* Ca4Al3Si (Pmm2, orthorhombic), Ga incorporated on the Si sublattice, site fraction 1/4: r2SCAN+SOC (remark: doubtful: it includes the strain energy of another functional's geometry) substitution energy E_sub 0.2 eV
* BaIrIn2 (Cmcm), (001) surface, 16.1 Å film: r2SCAN γ_surf 0.8 J/m²
* Ti4W4Co4NiPt3 (Immm, orthorhombic): MACE-MPA-0 (machine-learned potential) polycrystalline shear wave velocity 2.583 km/s, Debye temperature ΘD from the average sound velocity 357.0 K
* Sc2RuIr (Fm-3m, cubic), (110) surface, 9.0 Å thick film: TM work function 4.2 eV
* Sn3Ge7Si2 (P3m1, trigonal), Bi incorporated on the Sn sublattice (next to 1 Ge and 3 Sn), site fraction 1/9: AM05 density of states within about 0.4 eV of the Fermi energy 0.232 states/eV per atom
* CaPdSn (P31m, trigonal), Cu incorporated on the Pd sublattice (next to 6 Ca and 3 Sn), site fraction 1/9: MACE-MPA-0 (machine-learned potential) substitution energy E_sub 1.2 eV
* SrNiTeO6 (P312): PBEsol (remark: doubtful) average ε∞ 5.561, zero-frequency electronic refractive index (directional average) 2.358
* CuSbSTe (C2/m): HSE06+D3(BJ) calculated bandgap energy 0.8 eV
* La2Os4Ga3CuC2 (I4mm, tetragonal): r2SCAN density of states within about 0.4 eV of the Fermi energy 0.309 states/eV per atom
* RaCd2Sb2 (P-3m1, trigonal), Au incorporated on the Cd sublattice, site fraction 1/12: PBEsol density of states within about 0.4 eV of the Fermi energy 0.249 states/eV per atom
* Li3H3N2 (Pm), neutral N interstitial, 32-atom cell: PBEsol M_tot per cell 1 Bohr magnetons, max. atomic spin moment ms 0.249 Bohr magnetons
* Mg4CuO5 (I4/mmm), (110) surface, 6.3 Å film: HSE06 (remark: doubtful: it includes the strain energy of another functional's geometry) γ_surf 0.8 J/m²
* Mn2IrCo2PtGa2 (P-4m2): r2SCAN cell parameter a 4.206 Å, c 5.931 Å
* CaMgLa2 (P4mm), neutral Ca-on-Mg antisite, 32-atom cell, from the pure elements: r2SCAN formation energy E_f 0.4 eV
* ordered Cs1.5Rb0.5PdSe2 (Cm, monoclinic): HSE06 density 5.237 g/cm³, average nearest-neighbor distance ⟨dNN⟩ 2.946 Å, cell parameter a 11.29 Å, lattice parameter b 7.867 Å, c 7.688 Å, angle between the a and c axes of the conventional cell 109.9 °
* FePd2Ni7 (P2/m), Co substituting for Pd, 1 in 6: PBEsol density of states within about 0.4 eV of the Fermi energy 1.244 states/eV per atom, spin polarization near the Fermi level -58.57 %, M_tot per cell 24.97 Bohr magnetons, max. atomic spin moment ms 2.762 Bohr magnetons
* zinc-blende MgTe, P incorporated on the Te sublattice, site fraction 1/16: r2SCAN cell parameter a 6.425 Å, average of the 4 shortest interatomic distances from the doping site 2.502 Å, atomic volume change ΔΩ/Ω0 -1.853 %
* Ni3Al2 (Fdd2): EAM (force field) V/N 11 Å³/atom
* Ba2SrZn2Ga2 (R-3m, rhombohedral), (11-20) surface, 6.7 Å thick film: optB88-vdW (remark: doubtful: it includes the strain energy of another functional's geometry) γ_surf 0.6 J/m²
* Ti2CoCu (P4mm), (110) surface, 4.3 Å film: SevenNet-l3i5 (machine-learned potential) γ_surf 1.6 J/m²
* Zn2Si (Fm-3m, cubic): r2SCAN density of states within about 0.4 eV of the Fermi energy 0.225 states/eV per atom
* Fe3Al (P63/mmc, hexagonal), (10-10) surface, 8.8 Å thick film: LDA net magnetic moment μ 1.8 μB/atom
* AuCu3-type USn3, (111) surface, 10.5 Å thick film: r2SCAN (remark: not the ground state) density of states within about 0.2 eV of the Fermi energy 0.756 states/eV per atom
* KAuH3 (I4/mmm), Zn substituting for Au (4-fold site), 1 in 8: HSE06 calculated E_LUMO − E_HOMO 0.000 eV